Calculated properties

oxygen-vacancy–fluorine complex near the interface of m-HfO<sub>2</sub>(001) grown on a-SiO<sub>2</sub>, 6.2 Å deep in a-SiO<sub>2</sub>, measured from interface 1 | HISS (remark: one site in one model; includes a wider rearrangement of the stack; not checked against measurements) | binding energy (positive if bound) relative to a free F atom (Fermi level at the VBM of monoclinic HfO2): 0.03 eV | binding energy (positive if bound) relative to a free F atom (Fermi level at mid-gap of monoclinic HfO2): 3.29 eV
SiO<sub>2</sub> layer on Si(110), Si dangling bond (backed by three Si, a centre of the Pb family) with added F near the interface, distance from interface 2 into the Si: 0.9 Å | HSE06 (remark: one site in one model; the site was built around H, so may be tight; a lower structure may be missing; not checked against measurements) | binding energy (positive if bound) relative to a free F atom (charge 0 before and after): 5.29 eV | binding energy (positive if bound) relative to a free F atom (Fermi level at the VBM of Si): 5.13 eV | binding energy (positive if bound) relative to a free F atom (Fermi level at mid-gap of Si): 5.29 eV | binding energy (positive if bound) relative to a free F atom (Fermi level at the CBM of Si): 5.29 eV
substitutional tin (Sn_Ga) with additional fluorine near the a-HfO<sub>2</sub>/a-InGaZnO<sub>4</sub> heterointerface, 2.9 Å deep in a-InGaZnO<sub>4</sub>, measured from interface 1 | r2SCAN (remark: one site in one model; its depth differs with its charge; not checked against measurements) | binding energy (positive if bound) relative to a free F atom (Fermi level at the VBM of amorphous InGaZnO4): 2.42 eV | binding energy (positive if bound) relative to a free F atom (Fermi level at mid-gap of amorphous InGaZnO4): 3.18 eV | binding energy (positive if bound) relative to a free F atom (Fermi level at the CBM of amorphous InGaZnO4): 3.93 eV
O vacancy with added F near the amorphous ZrO<sub>2</sub>/amorphous Al<sub>2</sub>O<sub>3</sub> interface, 0.6 Å deep in a-ZrO<sub>2</sub>, measured from interface 1 | r2SCAN (remark: one site in one model; not checked against measurements) | binding energy (positive if bound) relative to a free F atom (charge +1 before and after): 6.48 eV | binding energy (positive if bound) relative to a free F atom (Fermi level at the CBM of amorphous ZrO2): 5.77 eV
a Se vacancy with added F near the interface of h-BN on monolayer WSe2, 1.6 Å into the monolayer WSe2 from interface 1 | HISS (remark: one site in one model; includes a wider rearrangement of the stack; not checked against measurements) | binding energy (positive if bound) relative to a free F atom (charge 0 before and after): 4.15 eV | binding energy (positive if bound) relative to a free F atom (charge -1 before and after): 3.58 eV | binding energy (positive if bound) relative to a free F atom (charge -2 before and after): 3.70 eV | binding energy (positive if bound) relative to a free F atom (Fermi level at the VBM of monolayer WSe2): 4.87 eV | binding energy (positive if bound) relative to a free F atom (Fermi level at mid-gap of monolayer WSe2): 4.15 eV | binding energy (positive if bound) relative to a free F atom (Fermi level at the CBM of monolayer WSe2): 3.58 eV
O vacancy with added F near the amorphous HfO<sub>2</sub>/amorphous Al<sub>2</sub>O<sub>3</sub> interface, 0.9 Å deep in a-HfO<sub>2</sub>, measured from interface 1 | HSE06 (remark: one site in one model; the defect moves or rebonds away from this site; a lower structure may be missing; not checked against measurements) | binding energy (positive if bound) relative to a free F atom (Fermi level at the VBM of amorphous HfO2): 2.18 eV | binding energy (positive if bound) relative to a free F atom (Fermi level at mid-gap of amorphous HfO2): 4.96 eV
an As dangling bond (backed by two Ga and one Al) with added F near the interface of Al2O3 on As-terminated GaAs(001), 1.0 Å into the GaAs from interface 2, the lower As-terminated (001) face of GaAs against Al2O3 | HSE06 (remark: one site in one model; the site was built around H, so may be tight; a lower structure may be missing; the passivant doesn't stay bonded at the defect; includes a wider rearrangement of the stack; the defect moves or rebonds away from this site; not checked against measurements) | binding energy (positive if bound) relative to a free F atom (charge -1 before and after): 4.98 eV | binding energy (positive if bound) relative to a free F atom (Fermi level at mid-gap of GaAs): 4.06 eV
O vacancy plus F close to the interface between amorphous HfO<sub>2</sub> and a WS<sub>2</sub> monolayer, 1.1 Å deep in a-HfO<sub>2</sub>, measured from interface 1 | r²SCAN+rVV10 (remark: one site in one model; the defect moves or rebonds away from this site; a lower structure may be missing; not checked against measurements) | binding energy (positive if bound) relative to a free F atom (Fermi level at the VBM of monolayer WS2): 4.22 eV | binding energy (positive if bound) relative to a free F atom (Fermi level at mid-gap of monolayer WS2): 5.07 eV | binding energy (positive if bound) relative to a free F atom (Fermi level at the CBM of monolayer WS2): 5.93 eV
substitutional nitrogen (N_O) with additional fluorine near the a-SiO<sub>2</sub>/a-InGaZnO<sub>4</sub> heterointerface, 6.5 Å deep in a-InGaZnO<sub>4</sub>, measured from interface 1 | r2SCAN (remark: one site in one model; its depth differs with its charge; not checked against measurements) | binding energy (positive if bound) relative to a free F atom (charge -1 before and after): 3.04 eV | binding energy (positive if bound) relative to a free F atom (Fermi level at the CBM of amorphous InGaZnO4): 3.81 eV
F-decorated Si dangling-bond defect (two Si-Si back bonds, one Si-O back bond) close to the Si(001)-HfSiO<sub>4</sub> interface, 0.6 Å deep in Si, interface 2, bottom Si(001)/HfSiO<sub>4</sub> interface | r2SCAN (remark: one site in one model; the site was built around H, so may be tight; a lower structure may be missing; not checked against measurements) | binding energy (positive if bound) relative to a free F atom (charge 0 before and after): 6.10 eV | binding energy (positive if bound) relative to a free F atom (Fermi level at the VBM of Si): 6.01 eV | binding energy (positive if bound) relative to a free F atom (Fermi level at mid-gap of Si): 6.10 eV | binding energy (positive if bound) relative to a free F atom (Fermi level at the CBM of Si): 6.10 eV
V_O+F near the a-Al<sub>2</sub>O<sub>3</sub>/SnO(001) interface, 1.1 Å deep in a-Al<sub>2</sub>O<sub>3</sub>, measured from interface 1 | HISS (remark: one site in one model; not checked against measurements) | binding energy (positive if bound) relative to a free F atom (charge +1 before and after): 7.56 eV | binding energy (positive if bound) relative to a free F atom (Fermi level at the VBM of SnO): 6.96 eV | binding energy (positive if bound) relative to a free F atom (Fermi level at mid-gap of SnO): 6.76 eV | binding energy (positive if bound) relative to a free F atom (Fermi level at the CBM of SnO): 6.56 eV
substitutional nitrogen (N_O) with additional fluorine near the a-HfO<sub>2</sub>/a-In<sub>2</sub>O<sub>3</sub> heterointerface, 0.6 Å deep in a-In<sub>2</sub>O<sub>3</sub>, measured from interface 1 | HSE06 (remark: one site in one model; its depth differs with its charge; not checked against measurements) | binding energy (positive if bound) relative to a free F atom (charge -1 before and after): 3.51 eV
Si dangling bond (backed by two Si and one Ge) with added F near the interface of nitrided SiO2 on Si0.75Ge0.25(110) strained to Si, d<sub>int</sub> = 1.0 Å (in Si<sub>0.75</sub>Ge<sub>0.25</sub>, from interface #2) | HSE06 (remark: one site in one model; the site was built around H, so may be tight; a lower structure may be missing; not checked against measurements) | binding energy (positive if bound) relative to a free F atom (charge 0 before and after): 5.60 eV | binding energy (positive if bound) relative to a free F atom (Fermi level at the VBM of Si0.75Ge0.25): 5.60 eV | binding energy (positive if bound) relative to a free F atom (Fermi level at mid-gap of Si0.75Ge0.25): 5.60 eV | binding energy (positive if bound) relative to a free F atom (Fermi level at the CBM of Si0.75Ge0.25): 5.35 eV
interfacial N dangling bond backed by three Ga, with F added, in Si<sub>3</sub>N<sub>4</sub> on the polar faces of Al<sub>0.25</sub>Ga<sub>0.75</sub>N, 1.0 Å into the Al<sub>0.25</sub>Ga<sub>0.75</sub>N from its (000-1) nitrogen-face interface with Si<sub>3</sub>N<sub>4</sub> (interface 2) | r2SCAN (remark: one site in one model; the site was built around H, so may be tight; a lower structure may be missing; the passivant doesn't stay bonded at the defect; the defect moves or rebonds away from this site; its depth differs with its charge; not checked against measurements) | binding energy (positive if bound) relative to a free F atom (charge -1 before and after): 2.76 eV | binding energy (positive if bound) relative to a free F atom (Fermi level at mid-gap of Al0.25Ga0.75N): 2.76 eV | binding energy (positive if bound) relative to a free F atom (Fermi level at the CBM of Al0.25Ga0.75N): 4.08 eV
near-interface F-decorated C_Si defect in the polar-face SiO<sub>2</sub>/4H-SiC stack, d = 0.8 Å into 4H-SiC, interface 1: SiO<sub>2</sub>/Si-face 4H-SiC(0001) | r2SCAN (remark: one site in one model; includes a wider rearrangement of the stack; its depth differs with its charge; not checked against measurements) | binding energy (positive if bound) relative to a free F atom (charge +1 before and after): 6.28 eV
•N≡Ga3 dangling bond with an added F, near the interface of Al<sub>2</sub>O<sub>3</sub> on GaN(0001), 1.2 Å into the GaN from its (000-1) nitrogen-face interface with Al<sub>2</sub>O<sub>3</sub> (interface 2) | HISS (remark: one site in one model; the site was built around H, so may be tight; a lower structure may be missing; not checked against measurements) | binding energy (positive if bound) relative to a free F atom (charge 0 before and after): 2.58 eV | binding energy (positive if bound) relative to a free F atom (Fermi level at the VBM of GaN): 2.58 eV